Computed values

| Compound | Symmetry | Method | Result |
|---|---|---|---|
| WAl2 | Cmcm | MS-B86bl | formation energy per atom -0.08 eV per atom |
| Al2CuSe4 | P-42m | DFT-r2SCAN | length of lattice vector a 5.295 Å; lattice parameter c 5.838 Å; mass density 4.397 g/cc; avg. NN distance r_NN 2.401 Å |